DFT results

The band of the Si-H stretch of SiH bonded to three Si (2 modes per cell) at the reacting site before the step H* + H* → H2(g) (at the two atoms of one dimer (Si-H and Si-H)) on Si(001)-2×1 without spectator adsorbates (A_cell = 2.4 nm²) was studied in PBEsol (remark: not checked against measurements; rough, from few k-points), where its infrared intensity (per cell, summed over both in-plane directions) equals 34 km/mol.

The band of the skeletal bend at C bonded to two C and Si (mixed with the C-C stretch of CH bonded to two C; Si-C stretch of C bonded to two C and Si; one mode per cell) at the reacting site after the step O-H* + SiPh(OMe)3 → O-SiPh(OMe)2* + MeOH on a-SiO2 terminated by OH at an areal density of 4.1 nm⁻² (A_cell = 1.5 nm²) was studied in rev-vdW-DF2 (remark: not checked against measurements; one small patch, and a learned potential made the glass; the product may have lower forms), where its infrared intensity (per cell, field normal to the surface) equals 15 km/mol.